Computed values

diamond (carbon), defect pair of a Mg substitutional and an O substitutional, charge +1, spin 3/2, about Cs symmetry, nucleus: C with 4 C at 1.52 to 1.55 Å, 4.74 Å from the atom with the most spin, mean of 4 alike / DD-PBE0 on HSE06 geometries (remark: the ground state is unsure) / ¹³C Fermi contact term a 7.93 MHz / axial component b of the carbon-13 hyperfine tensor (A∥ = a + 2b) 1.75 MHz / ∫(ρ↑ − ρ↓) dV over the atom's Voronoi cell 0.037 electrons